Calculated properties

Task: estimate the r2SCAN+rVV10 result for a SrRuO3/t-BaTiO3 (P4mm)/SrRuO3 (001) junction with SrO-terminated electrodes at zero bias (short circuit) (17 cation planes thick, ending in TiO2, cubic perovskite SrRuO3 strained to fit the film, abrupt single-domain model, with Hf in place of all the outermost cations at its top interface, polarized away from the top interface, planes counted from the interface that the polarization points away from) (remark: not checked against measurements).
Answer: mean net Bader charge on the cations of cation layer 13 2.30 e, mean net Bader charge on the cations of cation layer 14 1.56 e, mean net Bader charge on the cations of cation layer 15 2.30 e, mean net Bader charge on the cations of cation layer 16 1.56 e and mean net Bader charge on the cations of cation layer 17 2.29 e

Task: estimate the transition-state theory on optB88-vdW//r2SCAN+rVV10 result for the reaction O-[C3H9Si]* + Hf(OiPr)4 → O-Hf(OiPr)3* + [C3H9Si]OiPr (Hf(OiPr)4 = tetraisopropoxohafnium) at a full inhibitor layer of (dimethylamino)trimethylsilane (bound by SiMe3(NMe2) + H* → SiC3H9* + C2H7N; 2.8 per nm²), less one molecule per cell, on amorphous SiO2 with 4.1 OH per 100 Å² of surface (1.45 nm² cell, gas at 10 Pa) (remark: not checked against measurements; crowded by its periodic images; from a constrained structure, not a true saddle; one patch of a glass that a learned potential made; the slab has a lower form; the top may be a constrained point on the way into the layer; with estimated vibrations).
Answer: log10 of the forward rate constant from the adsorbed state (s⁻¹) at 250 °C 4.6

Task: estimate the RPBE ΔSCF on r2SCAN+rVV10 geometries result for an N atom (bonded to 3 Ir of the surface) of adsorbed atomic N on Ir(111) with one fcc-bound O atom per four top-layer Ir atoms (2×2 periodicity) (coverage 0.98 per nm²).
Answer: N 1s XPS peak position on a Fermi-referenced binding-energy scale calibrated with one measured line 397.23 eV

Q: What does PBEsol ΔSCF on r2SCAN+rVV10 geometries give for a Cl atom (in Cl2Si; bonded to Si) of reacted SiH2Cl2 (split into Cl2Si (on Rh) and 2 × H (on Rh)) on bare Rh(111) (coverage 1.01 per nm²) (remark: its lab check passed, but had no case like this; other products may be lower)?
A: The Cl 2p3/2 XPS peak position on a Fermi-referenced binding-energy scale calibrated with one measured line is 198.91 eV.

Q: What does vdW-DF2 give for HI on an initially clean (010) face of NiSi, orthorhombic Pnma cell, shortest axis b (coverage 0.89 per nm², reacted: split into I (on Si) and H (on Si), 1 I-H bond opened) (remark: not checked against measurements; the thin slab distorts; other products may be lower)?
A: The E_ads for reactive adsorption from the gas phase (negative if exothermic) is -2.95 eV.

Q: What does transition-state theory on optB88-vdW//r2SCAN+rVV10 give for the reaction Ru(PhEt)(Et-chd) → C16H21Ru* + H* (by C-H scission; Ru(PhEt)(Et-chd) = (1-ethyl-1,4-cyclohexadiene)(ethylbenzene)ruthenium) on pristine Pt(111) (1.07 nm² cell, gas at 10 Pa) (remark: r2SCAN+rVV10 missed its lab check on sticking probabilities; assumes that the H is carried off; crowded by its periodic images; its electronic state is in doubt; the adsorbed molecule has a nearly broken bond; with estimated vibrations)?
A: The log10(net TOF / s⁻¹) at 150 °C, without competing reactions is 1.2, the log10(net TOF / s⁻¹) at 250 °C, without competing reactions is 3.5, the log10(net TOF / s⁻¹) at 350 °C, without competing reactions is 4.0 and the log10(net TOF / s⁻¹) at 450 °C, without competing reactions is 4.0.

Q: What does transition-state theory on rev-vdW-DF2//r2SCAN+rVV10 (no better than guessing on published processes) give for the initial uptake of tricarbonyl(trimethylenemethane)ruthenium after the inhibitor benzaldehyde (100 Pa; a layer with a one-molecule gap in each cell wherever it stays) on bare Ru(0001) surface relative to amorphous SiO2 with 4.1 OH nm⁻² (precursor at 10 Pa) (remark: this method missed its lab check on sticking probabilities; first steps on ideal surfaces, not a film's selectivity; one patch of a glass that a learned potential made; the reference surface relaxed to a lower form; the slab has a lower form; this approach missed its lab check on selectivity; uptake on Ru(0001) may be too high)?
A: The log10(R_Ru(0001)/R_SiO2) for uptake at 150 °C is 4.4.

Task: estimate the TASK on r2SCAN geometries result for 4H-SiC (P63mc) with Sb on 0.781% of the Si sites (3.8×10²⁰ cm⁻³) (periodic array of neutral dopants, site beside 4 C (hexagonal), at the undoped r2SCAN lattice, site symmetry 3m, no spin-orbit coupling) (remark: not checked against measurements; another form is close in energy, and other methods may prefer it).
Answer: band velocity at EF normalised to the undoped value after correction for band folding by the dopant array 1.01, unfolded spectral weight at the Fermi wave vector kF 91 %, Sb character of the band at the Fermi surface 4.3 % and wavefunction weight of the undoped band on the replaced atom at kF 0.6 %

Q: What does CCSD(T)//ωB97X-D3(BJ) give for O⁻ production by DEA to gas-phase PO2I with POI as the neutral fragment (remark: not checked against measurements)?
A: The 0 K thermochemical threshold energy is 3.60 eV.

Q: What does ωB97X-D3(BJ) give for gaseous BrF4⁺ (singlet, cation of: bromine tetrafluoride)?
A: The Hirshfeld atomic charge of Br is 1.05 e, the least positive Hirshfeld partial charge among the fluorine atoms is -0.07 e and the max. Hirshfeld charge on one F atom is 0.04 e.

Task: estimate the ωB97M-V/C-PCM//B3LYP-D4 result for the aqueous cleavage of the Si-O bond of Si(CH=CH2)(OH)2-OSiH3 (a cluster model of a low-k film or a silane's monolayer) by HF with H3O⁺ (3 further explicit waters, etchant at 1 mol/L, its parts already together, associative path) (remark: this method missed its lab check).
Answer: ΔGRC relative to isolated reactants (T = 25 °C) 14.8 kJ mol⁻¹, first transition-state free energy with respect to infinitely separated reactants (silicon–fluorine bond formation and hydrogen transfer, 25 °C) 78.3 kJ mol⁻¹, G_rel of the 1st intermediate (adduct, T = 25 °C, referenced to separated reactants) 50.3 kJ mol⁻¹, Gibbs free energy of the second transition state (H transfer) relative to the separated reactants at 25 °C 47.2 kJ mol⁻¹, Gibbs free energy of the second intermediate (adduct) relative to the separated reactants at 25 °C 38.4 kJ mol⁻¹ and Gibbs free energy change from the separated reactants to the product complex at 25 °C 15.1 kJ mol⁻¹

Task: estimate the DFT (r2SCAN) result for an In atom (bonded to 5 O; 3.06 Å from the defect) at interstitial H (charge -1; as H on metal; nearest metals In at 1.9 Å, In at 1.9 Å, In at 3.1 Å, Zn at 3.1 Å and Zn at 3.2 Å) in amorphous In-Zn-O with In:Zn = 1:2 (remark: such values missed their lab check, which had only other elements; a learned potential made the glass; usually not the lowest form at this charge).
Answer: ¹¹⁵In NQCC (C_Q) -290 MHz and ηQ 0.56

Task: estimate the r2SCAN with HSE06 band edges result for B at an interstitial site (B(i)) in LiNbO3-type LiTaO3 (remark: a lower state may be missing).
Answer: highest thermodynamically stable charge state 3 e and lowest stable net charge -1 e

Q: What does DFT (r2SCAN) give for Zn solute at the CSL-matched Cu(111)‖Ru(0001) interface (one solute atom per 0.72 nm², matched at 13:12 surface cells, rotated by 16.1°, Ru strained by -2.7% and -2.7%) (remark: not checked against measurements; an idealized interface, with no sites tried inside the Ru; the conductor would break within itself first)?
A: The energy of segregation to the free ruthenium fracture surface from substitutional solution in bulk copper (negative when exothermic) is 0.15 eV.

Q: What does harmonic transition-state theory on r2SCAN+rVV10//rev-vdW-DF2 give for the conversion of Al(CH3CH(CH2)CH3)2* and RhCl(CO)2* into Al(CH3CH(CH2)CH3)2Cl* and Rh(CO)2* on aluminum/rhodium-terminated RhAl(110) (remark: the same calculation in rev-vdW-DF2 missed its lab check on barriers; an adsorbate has partly split)?
A: The log10 of the site-normalized backward rate constant in s⁻¹ at unit coverages, 300 °C is 2.1.

Q: What does ωB97M-V//r2SCAN+rVV10 give for the reaction MoO2Cl* + H2 → MoHO2* + HCl on amorphous WO3 with 4.1 OH per nm² (a model of tungsten's native oxide), carrying the product of O-H* + MoO2Cl2 → O-MoO2Cl* + HCl (1.46 nm² cell) (remark: not checked against measurements; one patch of a glass that a learned potential made; the precursor's own reaction is doubtful)?
A: The reaction energy to the adsorbed products, relative to the separated reactants is 0.91 eV, the reaction energy between isolated reactants and isolated products is 1.24 eV, the E(separated products) − E(separated reactants), with the surface annealed is 0.99 eV and the by-product desorption energy is 0.33 eV.

Task: estimate the one-shot HSE06 on r2SCAN+rVV10 orbitals and geometries result for an unsupported 2-cation-layer (010) slab cleaved from ferroelectric o-HfO2 (Pca21) (polar axis c, with 2 H2O taken up on each face per 26 Å² cell) (remark: not checked against measurements; sensitive to the arrangement of H; the k-mesh can miss a band edge).
Answer: mean IE of the two faces 8.05 eV, mean of the top- and bottom-surface EAs 1.21 eV and calculated Eg (counting any surface states) 6.85 eV

Task: estimate the RPBE on rescaled PBEsol geometries result for the (9 -1 1) free surface of Pb (Fm-3m) (unreconstructed, vicinal to (100)) (remark: not checked against measurements).
Answer: surface energy 0.25 J m-2

Q: What does ωB97X-D3(BJ) give for gaseous SbCl⁺ (doublet, cation of: antimony monochloride)?
A: The Hirshfeld atomic charge of Sb is 0.92 e, the Hirshfeld atomic charge of Cl is 0.08 e, the Sb Hirshfeld spin population is 0.90 and the Cl Hirshfeld spin population is 0.10.

Q: What does hybrid DFT (HSE06) give for H at an interstitial site (H(i)) in AlAs (charge +1) (remark: rough, as an atom is too loosely held to be harmonic)?
A: The smallest eigenvalue of the on-site force-constant matrix of H is 0.3 eV/Å², the intermediate principal value of the onsite force-constant tensor Φii of the hydrogen atom is 0.3 eV/Å² and the maximum principal value of the onsite force-constant tensor Φii of the hydrogen atom is 16.9 eV/Å².

Task: estimate the HSE06 on r2SCAN+rVV10 geometries result for a (0001)-cut slab of B4 (wurtzite, P63mc) ZnO with 3 cationic layers and vacuum on both sides (2×2 cell, with 2 × (F⁻ added on the positive face and H⁺ added on the negative face) per 36 Å² cell) (remark: not checked against measurements; sensitive to the arrangement of H; the k-mesh can miss a band edge).
Answer: IE (positive polar face) 7.58 eV, ionization energy of the negative polar surface 5.86 eV, electron affinity of the positive polar surface 4.55 eV, electron affinity (negative polarization face) 2.83 eV and calculated Eg (counting any surface states) 3.03 eV

Task: estimate the r2SCAN + T-matrix and Boltzmann transport result for Sb on Ga's site in beta-Ga2O3 (C2/m) (octahedral Ga site, neutral, 1e20 defects/cm³) (remark: this method missed its lab check).
Answer: mean phonon-defect scattering rate τ⁻¹ at 1.5 THz from the mass perturbation VM alone 0.29 ns⁻¹, mean phonon-defect scattering rate τ⁻¹ at 2 THz from the mass perturbation VM alone 1.3 ns⁻¹, mean phonon-defect scattering rate τ⁻¹ at 3 THz from the mass perturbation VM alone 12 ns⁻¹, mean phonon-defect scattering rate τ⁻¹ at 4 THz from the mass perturbation VM alone 28 ns⁻¹ and mean phonon-defect scattering rate τ⁻¹ at 6 THz from the mass perturbation VM alone 16 ns⁻¹

Q: What does RPBE give for C at the Σ3 (112) symmetric tilt boundary with a [1-10] tilt axis in fcc copper (1.6 solute atoms per nm²) (remark: the same calculation in r2SCAN missed its lab check)?
A: The segregation energy at the most stable site, relative to the most stable site in bulk Cu (negative = bound) is -0.40 eV.

Task: estimate the rev-vdW-DF2 result for atomic H on the Mo(110) surface (1.8 H atoms/nm², most stable site).
Answer: maximum host-atom displacement Δr_max 0.04 Å and host-lattice distortion energy E_dist 0.03 eV